First-principles data

- rhombohedral ZnHgSn2O6 [No. 146], constrained to the ZnHgPb2O6 lattice: SevenNet-l3i5+D3(BJ) (machine-learned potential) lowest optical-branch frequency at the BZ center (negative for an imaginary mode) 38.22 cm-1